We ran HSE06 on Ge₃Si₂C₃ (Fmm2) and found that its theoretical band gap Eg is 0.87 eV. When Bi₂BaTe₄ (R3̄m) is calculated with LDA, the V/N is 35.3 Å^3/atom. When PbP₂Te₄ (R3̄m) (lattice fixed to that of PbAs₂Te₄) is calculated with r2SCAN+rVV10, the average nearest-neighbour interatomic distance is 2.901 Å and the ⟨dNN⟩ (P site, 6-fold coordination) is 2.875 Å. When Ba3Pd3Zn3GaSi2 (Cm) is calculated with HSE06, the V/N is 24.2 Å^3/atom. When SnTaHf₂ (Cmcm) is calculated with HSE06, the lowest optical phonon frequency at Γ (imaginary shown as negative) is 71.75 cm^-1. We ran TASK on tetragonal BaPbO3 (I4/mcm) and found that its theoretical band gap Eg is 0.20 eV. When Pt₂Na₂P₂S₇O (Cm) is calculated with r2SCAN (remark: doubtful: the cell and its end members may not have kept one structure), the mixing energy relative to NaPtPS₄ and NaPtPO₄ in the I4/mcm structure is 13.10 meV/atom. When TaVNi6 (Cmmm) is calculated with PBEsol, the D(E) averaged from about 0.4 eV below to about 0.4 eV above EF is 0.659 states/eV per atom, the G_Hill is 109.1 GPa, the Young's modulus (Voigt–Reuss–Hill average) is 284.8 GPa, the Γ-point frequency of the computational cell's topmost phonon branch is 286.1 cm^-1, the mixing energy relative to TaNi₃ and VNi₃ in the I4/mmm structure is 12.42 meV/atom and the Poisson's ratio νH in the Hill approximation is 0.305.